DFT results

| Compound | Functional | Result |
|---|---|---|
| Ag (110)/MgSiN2 (010) junction | r²SCAN+rVV10 | closest atomic contact across the interface 2.18 angstrom; potential step due to the interface dipole 0.454 eV |
| SrF2 (111)/ThOTe (001) junction | r²SCAN+rVV10 | work per unit area to separate the interface into two free surfaces 0.222 J/m2; closest atomic contact across the interface 3.17 angstrom; potential step due to the interface dipole 0.0147 eV |